Calculations on a surface W atom (bonded to H and 10 W, and to N of the adsorbate; 0.1 Å above the adsorbate-free surface's top heavy atom) beside the adsorbed product of the step aniline → NHPh* + H* (aniline dissociates at a bond to H) on clean W(110) (surface coverage 0.88 nm⁻²) with r2SCAN on r2SCAN+rVV10 geometries (remark: the product may have lower forms) yield a Bader atomic charge q(W) in the electronic ground state of 0.34 e and a q_Bader(W) with the core hole (hole charge included) of -0.22 e.

With r2SCAN meta-GGA, we obtain for the tungsten-hydrogen pair (W_Hf–H_i) in m-hafnium(IV) oxide (charge-state-specific ground-state geometry) (remark: not checked against measurements) a (0/1+) level relative to the valence band maximum of 2.52 eV, a pressure derivative of the (+1/0) level position above the valence-band maximum of -6 meV/GPa and a ∂(E_CBM − ε(+1/0))/∂P of 12 meV/GPa.

Calculations on Ti-for-S substitution in a freestanding 1T-phase SnS2 monolayer with HSE06 hybrid DFT (remark: the same atoms are lower as another defect; such values missed their lab check) yield a (0/1+) level relative to the valence band maximum of 1.86 eV, a (0/1+) level's depth below the conduction band minimum of 0.67 eV, an absolute (+1/0) transition level (vacuum level = 0) of -5.59 eV, a (1-/0) level relative to the valence band maximum of 2.16 eV, a (1-/0) level's depth below the conduction band minimum of 0.36 eV and an absolute (0/-1) transition level (vacuum level = 0) of -5.28 eV.

With LAK + defect scattering theory, we obtain for off-center Cl on Al's site in Al2Ti (No. 65) (Al(2d), setting with a < b) (remark: not checked against measurements) a direction-averaged residual resistivity per atomic percent in the dilute limit of 35.8 μΩ cm per at.%.

Calculations on an O atom (bonded to 2 Ga and 1 Zn at 1.87 to 1.92 Å) in InGaZnO4 (amorphous, quench rate = 3 K/ps) (quenched structure 4, no defects) with HSE06 on r2SCAN geometries (remark: such values missed their lab check; a learned potential made the glass) yield an electric quadrupole coupling constant C_Q of the O-17 nucleus of 5.74 MHz.

With ωB97M-V/SMD//B3LYP-D4 with no outer waters, we obtain for the aqueous species Zn(H3SiO4)(H2O)5⁺ (octahedral, singlet, ligand bound by 1 O, protonated at O ×3; ligand, in any protonation state: silicate) a net atomic charge of zinc from intrinsic atomic orbitals of 1.57 e, a partial charge of the coordinated H3SiO4 group in the intrinsic atomic orbital basis of -0.78 e, an IAO charge per coordinated H2O (avg.) of 0.04 e and an IAO charge on the most positive H of 0.432 e.

Calculations on 2L WS2 (R-type, midpoint of the AbA BcB → AbA CaC path) (bottom-up stacking notation, uppercase anions, clamped-ion calculation with symmetric dual-gate doping and 300 K carriers) with rev-vdW-DF2 with spin-orbit coupling (remark: not checked against measurements) yield an electronic free energy with respect to AbA BcB stacking under electron doping of 3×10¹³ cm⁻² of 15.23 meV per unit cell.

Calculations on rutile TiO2 with 2 Al for Ti and 1 O vacancy in 8 formula units (lowest arrangement found, (101) film at 0% biaxial strain, space group Cm, the ideal rutile cell's axes) with DFT-LDA (remark: the same calculation in r2SCAN+rVV10 missed its lab check; r2SCAN+rVV10 missed a lab check of how strain shifts anatase's soft mode; undoped rutile TiO2 comes out much too soft) yield a soft-mode frequency along the a axis of 272 cm-1, a soft TO mode frequency for E ∥ b of 272 cm-1, a frequency of the soft mode polarized along c of 126 cm-1, a relative weight of the soft mode in the phonon part of the permittivity (E ∥ a) of 0.11, a fraction of the b-axis ionic permittivity due to the soft mode of 0.11 and a proportion of the ionic dielectric response along c arising from the soft phonon of 0.13.

Calculations on the aluminum-gallium pair (AlSi–GaSi) in Si (elemental silicon) (charge-state-specific ground-state geometry) with HSE06 hybrid DFT yield a ΔE_form at ε_vol = -1.5% (hydrostatic), q = -1, E_F at VBM of 83 meV, a ΔE_form at ε_vol = +1.5% (hydrostatic), q = -1, E_F at VBM of -84 meV, a formation energy relative to the unstrained crystal at -2% biaxial strain in the (001) plane, most stable orientation, defect charge -1, Fermi energy at the valence band edge of 12 meV, a formation energy relative to the unstrained crystal at +2% biaxial strain in the (001) plane, most stable orientation, defect charge -1, Fermi energy at the valence band edge of -334 meV, an E_form(ε = -1%) − E_form(ε = 0), uniaxial σ ∥ [110], q = -1, E_F = E_V, lowest-energy orientation of -73 meV and an E_form(ε = +1%) − E_form(ε = 0), uniaxial σ ∥ [110], q = -1, E_F = E_V, lowest-energy orientation of -98 meV.

With rev-vdW-DF2//r2SCAN+rVV10, we obtain for the removal of one surface atom as SO2(g) on MoS2 (monolayer) after 1:2 replacement of sulfur by oxygen (2.9 S nm⁻² replaced) (1.40 nm² supercell) (remark: not checked against measurements; a rebuilt layer, which a real surface needn't reach; an upper bound; this coverage is unstable against its neighbours, or a lower structure was missed) a lowest-energy removal cost among the sites examined, any ligands taken off the surface of -0.29 eV.

With LAK ΔSCF on r2SCAN geometries, we obtain for an O atom (of a hydroxyl; neighbours Zn at 2.01 Å (which has 4 O), In at 2.29 Å (6 O), In at 2.40 Å (5 O); H at 0.993 Å; 0.99 Å from the defect) at interstitial H (charge +1; as a hydroxyl; nearest metals Zn at 2.3 Å, Zn at 2.3 Å, In at 2.6 Å, Ga at 2.8 Å and In at 3.0 Å) in amorphous multicomponent oxide with In, Ga and Zn cations in a mole ratio of 2:1:1 (remark: a learned potential made the glass; without the cell's charged background, about 0.2 eV higher per unit of positive charge) an O 1s core-level binding energy shift relative to the O average in the defect-free film of 1.91 eV.

Calculations on the formation of Rh(CO)4 and CH4 from RhH(CO)4 and CH3 via gas-phase abstraction with ωB97X-D3(BJ) yield an entropy change from separated reactants to the transition state on the doublet potential energy surface at 298 K and 1 bar of -115.7 J/(mol K) and a ZPE correction to the doublet barrier height measured from the isolated reactants of 3.6 kJ/mol.